Computed values

Crystal & Symmetry & System & Method & Remark & Result & experiment \\
\hline
Sr$_3$Si$_5$ & P$\bar{6}$2m & - & DFT-PBEsol & - & N(E) within ~0.2 eV of E$_F$ 0.380 states/eV per atom; Hill shear modulus 36.75 GPa; isotropic Young's modulus in the Voigt–Reuss–Hill (VRH) scheme 88.27 GPa; single-crystal elastic constant C11 102.0 GPa; single-crystal elastic constant C12 22.28 GPa; single-crystal elastic constant C13 27.58 GPa & - \\
Ti$_2$PdAu$_3$ & P4mm & in the Zr$_2$PdAu$_3$ lattice & DFT (LDA) & - & N(E) within ~0.2 eV of E$_F$ 0.712 states/eV per atom & - \\
B2 RuAl & - & -3% axial strain in the [111] direction & DFT-HSE06 & - & N(E) within ~0.2 eV of E$_F$ 0.617 states/eV per atom; mean Fermi speed 6.780 10⁵ m/s; strain-induced change in total energy 14.82 meV per atom; applied uniaxial stress (σ > 0 for tension) -12.22 GPa & - \\
WRuCo2 & P4/mmm & - & HSE12s & - & N(E) within ~0.2 eV of E$_F$ 0.175 states/eV per atom; mean Fermi speed 7.825 10⁵ m/s; Hill shear modulus 194.3 GPa; isotropic Young's modulus in the Voigt–Reuss–Hill (VRH) scheme 486.1 GPa; single-crystal elastic constant C11 509.1 GPa; single-crystal elastic constant C12 270.2 GPa & - \\
PtCuPTe$_2$ & Cmc2$_1$ & - & AM05 & - & N(E) within ~0.2 eV of E$_F$ 0.242 states/eV per atom & - \\
Hf$_2$PdIn & P4/mmm & - & DFT-PBEsol & - & N(E) within ~0.2 eV of E$_F$ 0.758 states/eV per atom; mean Fermi speed 3.938 10⁵ m/s; Hill shear modulus 48.31 GPa; isotropic Young's modulus in the Voigt–Reuss–Hill (VRH) scheme 128.6 GPa; single-crystal elastic constant C11 165.5 GPa; single-crystal elastic constant C12 95.36 GPa & - \\
NbCu & P4/mmm & - & HISS & - & N(E) within ~0.2 eV of E$_F$ 0.678 states/eV per atom; mean Fermi speed 5.587 10⁵ m/s & - \\
NiSn$_2$ & R$\bar{3}$m & in the AuSn$_2$ lattice & DFT-r2SCAN & - & N(E) within ~0.2 eV of E$_F$ 0.510 states/eV per atom & - \\
Sr$_2$AgAl & P4/mmm & - & SG4 & doubtful & N(E) within ~0.2 eV of E$_F$ 0.704 states/eV per atom & - \\
HfTaCd & P4/nmm & - & DFT (LDA) & - & N(E) within ~0.2 eV of E$_F$ 0.666 states/eV per atom & - \\
Zr$_4$AgCu & I422 & - & DFT-PBEsol & - & N(E) within ~0.2 eV of E$_F$ 1.346 states/eV per atom; Hill shear modulus 10.84 GPa; isotropic Young's modulus in the Voigt–Reuss–Hill (VRH) scheme 31.56 GPa; single-crystal elastic constant C11 150.3 GPa; single-crystal elastic constant C12 102.9 GPa; single-crystal elastic constant C13 98.63 GPa & - \\
ZrNb$_3$C$_4$ & Pm$\bar{3}$m & - & HISS+SOC & - & N(E) within ~0.2 eV of E$_F$ 0.281 states/eV per atom & - \\
PdGaSn & F$\bar{4}$3m & in the PdAlSn lattice & DFT-r2SCAN & - & N(E) within ~0.2 eV of E$_F$ 0.311 states/eV per atom; mean Fermi speed 11.04 10⁵ m/s & - \\
FePdPt$_2$ & P4/mmm & +0.75% axial strain in the [110] direction & DFT (LDA) & - & N(E) within ~0.2 eV of E$_F$ 1.210 states/eV per atom; maximum local spin moment 3.077 μB & - \\
Hf$_2$TiAg & P4/mmm & - & WC & - & N(E) within ~0.2 eV of E$_F$ 0.929 states/eV per atom; mean Fermi speed 2.609 10⁵ m/s & - \\
Ru$_2$Ni$_2$GeSi & P4mm & - & DFT-PBEsol & - & N(E) within ~0.2 eV of E$_F$ 1.140 states/eV per atom; degree of spin polarisation around E$_F$ -21.69 %; single-crystal elastic constant C11 239.0 GPa; single-crystal elastic constant C12 252.6 GPa; single-crystal elastic constant C13 188.4 GPa; single-crystal elastic constant C33 357.6 GPa & - \\
Cr3MnAl2 & P4mm & on the lattice of Cr3MnGa2 & r2SCAN+SOC & - & N(E) within ~0.2 eV of E$_F$ 0.655 states/eV per atom & - \\
TaSi & Pnma & +0.5% axial strain in the [001] direction & DFT-PBEsol & - & N(E) within ~0.2 eV of E$_F$ 0.523 states/eV per atom; strain-induced change in total energy 0.385 meV per atom; applied uniaxial stress (σ > 0 for tension) 1.664 GPa & - \\
RuIr5 & Cmmm & +2% biaxial strain in the (001) plane & WC & - & N(E) within ~0.2 eV of E$_F$ 0.917 states/eV per atom & - \\
tetra-auricupride (AuCu) & - & -1% axial strain in the [100] direction & rMS-RPBEl & - & N(E) within ~0.2 eV of E$_F$ 0.267 states/eV per atom; mean Fermi speed 9.867 10⁵ m/s; strain-induced change in total energy 0.691 meV per atom; applied uniaxial stress (σ > 0 for tension) -1.298 GPa & - \\
Cu3Au-type VPt$_3$ & - & +2% uniaxial deformation along [111], cell otherwise fixed & MN15-L & - & N(E) within ~0.2 eV of E$_F$ 1.037 states/eV per atom; degree of spin polarisation around E$_F$ 68.30 %; maximum local spin moment 2.080 μB & unstrained VPt3 (phase not stated): ordered moment = 1 μB (for V, 1.7 K, atomically ordered) \\
Zr$_2$ZnAl & Cmmm & - & PBEsol+SOC & - & N(E) within ~0.2 eV of E$_F$ 0.706 states/eV per atom; mean Fermi speed 3.496 10⁵ m/s & - \\
HfZrB$_4$ & Immm & in the HfTaB$_4$ lattice & DFT (LDA) & - & N(E) within ~0.2 eV of E$_F$ 0.101 states/eV per atom & - \\
Sc$_2$Pd$_2$ZnAu & Amm2 & - & DFT-PBEsol & - & N(E) within ~0.2 eV of E$_F$ 0.458 states/eV per atom; Hill shear modulus 45.67 GPa; isotropic Young's modulus in the Voigt–Reuss–Hill (VRH) scheme 122.6 GPa; ν$_H$ 0.342; longitudinal acoustic velocity (polycrystalline average) 4.504 km s⁻¹; polycrystalline shear wave velocity 2.206 km s⁻¹ & - \\